DFT results

Compound	Symmetry	Method	Remark	Magnetic moment [μB/atom]
ZrTi2S6	P-31m	r²SCAN+rVV10	-	0.00
Mg₃Rh₅	Im-3m, no. 229	r2SCAN	the magnetic order is undecided	0.00
KScTe2	R-3m	r2SCAN	-	0.00
Tl₂PtS₂	Cmc2₁, no. 36	r²SCAN+rVV10	-	0.00
NaSr₂BiS₄	Cmmm, no. 65	r2SCAN	-	0.00
CuTlGe2P4	I-4	r2SCAN	-	0.00
SrSmO(BO₃)	R32, no. 155	PBEsol	4f moments left out	0.00
Cs₃Ag₃P₂	R-3m, no. 166	r2SCAN	-	0.00
RbCaAs	P4/nmm	r2SCAN	-	0.00
SiO₂ (silica)	I-42d, no. 122	r²SCAN+rVV10	-	0.00
Y₂ZnSe₄	Fd-3m, no. 227	r²SCAN+rVV10	-	0.00
YPbH₂	P6₃/mmc, no. 194	r2SCAN	-	0.00
Rb2SeBr4	P4/mmm	r²SCAN+rVV10	-	0.00
Ba₃Ag₂Ge₂Te	R-3m, no. 166	r2SCAN	-	0.00
KTaTe₂	P-6m2, no. 187	HSE06+D3	-	0.00
RbKWO₄	C2/m, no. 12	PBEsol	-	0.00
tolbachite (copper(II) chloride)	-	r²SCAN+rVV10	-	0.00
SbF₃ (antimony trifluoride)	P6₃, no. 173	r²SCAN+rVV10	-	0.00
SrAg2GeSe4	I222	r²SCAN+rVV10	-	0.00
Co2SbAs	P-6m2	r2SCAN	-	0.00
alpha-thallium tellurite	-	r²SCAN+rVV10	-	0.00
TiMoRe	P-3m1, no. 164	r2SCAN	-	0.00
K2TiS3	Cmcm	r²SCAN+rVV10	-	0.00
OsSe₂ (osmium diselenide)	Pnnm, no. 58	r²SCAN+rVV10	-	0.00
Cs2Ga2I3Br3	R3m	r²SCAN+rVV10	-	0.00
ErRu₃C	Pm-3m, no. 221	r2SCAN	4f moments left out	0.00
K₂ScInTe₄	P2/m, no. 10	r2SCAN	-	0.00
KReO4(CO2)	C2	r2SCAN	-	0.00
RbScTe₂	R-3m, no. 166	r²SCAN+rVV10	-	0.00
YGaSi	P-6m2	r²SCAN+rVV10	-	0.00
ZrSn(BO₃)₂	R-3, no. 148	r²SCAN+rVV10	-	0.00
MoO₃ (molybdenum(VI) oxide)	Pc, no. 7	r2SCAN	-	0.00